Calculated properties

GaAs(110) (16.3 Å thick) was studied in PBE+D4, where its EA equals 4.21 eV. Experiment gives it an electron affinity of 4.07 eV (single crystal, (110) face, photoelectric threshold minus gap).
The (100) surface of W2Mo3 (space group C2/m) (7.0 Å film) was studied in PBEsol, where its vacuum work function equals 4.22 eV.